First-principles data

According to DFT-HSE06, FeOF [Pmn21] has a high-frequency relative permittivity of 4.19, an optical index n of 2.05, a birefringence Δn of 0.300, a reflectivity below the band gap of 0.118 and an electronic polarizability αe of 4.08 Å³ per formula unit.
According to r²SCAN + spin-orbit coupling, NaBaBi [P-62m] (remark: The undoped crystal's own electrons and holes change the coefficient by 10 μV/K or more up to 10¹⁸ per cm³ at 600 K and up to 10¹⁹ at 900 K, and the second set's often at heavier doping and lower temperature too. Those values, of which some even have their sign reversed, hang on the gap, and on giving electrons and holes the same relaxation time. r2SCAN usually makes a gap too narrow. HSE06 gives these bands a gap of 0.47 eV) has a σa/τ (undoped, 300 K) of 1.5e-05 ×10¹⁸ per Ω m s, a σa/τ (undoped, 600 K) of 0.0086 ×10¹⁸ per Ω m s, a σa/τ (undoped, 900 K) of 0.091 ×10¹⁸ per Ω m s, a ratio of c-axis electrical conductivity to relaxation time at room temperature without doping of 1.8e-05 ×10¹⁸ per Ω m s, a ratio of c-axis electrical conductivity to relaxation time at 600 K without doping of 0.012 ×10¹⁸ per Ω m s and a ratio of c-axis electrical conductivity to relaxation time at 900 K without doping of 0.17 ×10¹⁸ per Ω m s.
According to r²SCAN + spin-orbit coupling, electrons in the conduction band of palmierite-type Ba3(PO4)2 has a max. power factor/τ (T = 300 K) of 12 ×10¹⁰ W/(m K² s), a max. power factor/τ (T = 600 K) of 31 ×10¹⁰ W/(m K² s) and a max. power factor/τ (T = 900 K) of 49 ×10¹⁰ W/(m K² s).
According to DFT-r2SCAN, SrRhIrO6 [P312] has a mean onsite force constant of the strontium atoms of 85 N/m, a mean onsite force constant of the rhodium atoms of 510 N/m, a mean onsite force constant of the iridium atoms of 653 N/m and a mean onsite force constant of the oxygen atoms of 203 N/m.
According to r²SCAN+U, orthorhombic YFeO3 (at 600 K) has a median MFP of heat-carrying phonons of 17 nm, a median group velocity of heat-carrying phonons of 3.5 km s⁻¹ and a median relaxation time of heat-carrying phonons of 4.2 ps.
At the DFT-r2SCAN level, Ga4AsP3 [P-43m] shows an upper limit of the phonon spectrum of 384 cm^-1, a highest zone-center longitudinal optical phonon frequency of 384 cm^-1, an average phonon wavenumber of 233 cm^-1, a Debye temperature from the mean phonon frequency of 447 K, a width of the largest phonon bandgap of 55 cm^-1 and a ZPVE of 43.3 meV atom⁻¹.
At the HSE06 + spin-orbit coupling level, holes in GaRhF6 [R-3] (remark: The holes are so heavy that they may hop rather than move in bands, which the calculation assumes) shows a max. power factor/τ (T = 300 K) of 6.9 ×10¹⁰ W/(m K² s), a max. power factor/τ (T = 600 K) of 4.4 ×10¹⁰ W/(m K² s) and a max. power factor/τ (T = 900 K) of 3.7 ×10¹⁰ W/(m K² s).
At the DFT-HSE06 level, YBO2Se [Cmc21] shows a high-frequency relative permittivity of 3.80, an optical index n of 1.95, a birefringence Δn of 0.347, a reflectivity below the band gap of 0.104 and an electronic polarizability αe of 11.2 Å³ per formula unit.